DFT results

crystal & system & functional & result \\
\hline
gaseous BH2(iPr) & name: isopropylborane & ωB97X-D3(BJ) & Hirshfeld charge on the B atom 0.17 e; Hirshfeld charge on each lone H on the central B -0.07 e; Hirshfeld charge on the isopropyl ligand -0.03 e \\
gaseous BMe2(NHtBu) & name: (tert-butylamino)dimethylborane & ωB97X-D3(BJ) & Hirshfeld charge on the B atom 0.17 e; Hirshfeld charge on each methyl ligand -0.08 e; Hirshfeld charge on the tert-butylamido ligand 0.01 e \\